DFT results

crystal & symmetry & system & functional & remark & E_f [eV atom⁻¹] \\
\hline
Fe5Ni3 & Cmmm, orthorhombic & - & LDA & doubtful & -0.01 \\
RuCoAl & I4mm, tetragonal & - & PET-OMat-S (machine-learned potential) & - & -0.26 \\
BiAlO3 & P6_3/mmc, hexagonal & - & PBE & - & -1.90 \\
FeNiAsBr & P3m1, trigonal & - & MACE-MPA-0 (machine-learned potential) & - & -0.08 \\
MgZnSSe & R3m & - & rSCAN & doubtful: it includes the strain energy of another functional's geometry & -1.05 \\
ordered In0.5Ga0.5Se & Cm, monoclinic & - & PBEsol & doubtful: it includes the strain energy of another functional's geometry & -0.53 \\
ScNiZn & Cmcm, orthorhombic & - & r2SCAN+rVV10 & - & -0.49 \\
BaSrGe2O6 & P4/mmm, tetragonal & - & MACE-MPA-0 (machine-learned potential) & - & -2.27 \\
SiAl7 & P4/mmm, tetragonal & - & PBEsol & - & 0.03 \\
In2PCl & R-3m, rhombohedral & - & PET-OMAD-S (machine-learned potential) & - & -0.33 \\
LuTlTe2 & I4/mcm, tetragonal & - & PBEsol & - & -0.75 \\
Si8CGe7 & C2, monoclinic & - & PBEsol & - & 0.08 \\
In7N2P3As2 & Cm, monoclinic & - & LDA & - & -0.11 \\
ordered Sn0.25Si0.75O2 & R3m, rhombohedral & - & PBE+D3(BJ) & doubtful: it includes the strain energy of another functional's geometry & -2.24 \\
WCo & R-3m & - & SevenNet-l3i5 (machine-learned potential) & - & 0.07 \\
InB2N3 & Cmc2_1, orthorhombic & - & SevenNet-l3i5 (machine-learned potential) & - & -0.33 \\
AgCuHg & Imma, orthorhombic & - & r2SCAN+rVV10 & doubtful: it includes the strain energy of another functional's geometry & 0.16 \\
Ga4TeSe2S & P3m1, trigonal & P3m1 order with 0% unlike pairs & MACE-MPA-0+D3(BJ) (machine-learned potential) & - & -0.53 \\
Pt2Ni3Ge2Si3 & P3m1, trigonal & - & TPSS & doubtful: it includes the strain energy of another functional's geometry & -0.06 \\
Mn3Rh4Si3 & Cmc21 & - & PBE & - & -0.43 \\
ZnAl4 & R-3m & - & PET-OMat-S (machine-learned potential) & - & 0.01 \\
ZrSnSe4 & - & sheet & PBEsol & - & -0.77 \\
Ge6SnSe7 & I4/mmm, tetragonal & - & rev-vdW-DF2 & doubtful: it includes the strain energy of another functional's geometry & -0.31 \\
Cs2PbGeI6 & P4/mmm, tetragonal & - & LDA & doubtful: it includes the strain energy of another functional's geometry & -1.27 \\